Simulation summary

| compound | space group | functional | mean atomic volume [Å^3/atom] |
|---|---|---|---|
| Zr3Ir2CuAl3 intermetallic | P-62m | r²SCAN | 17 |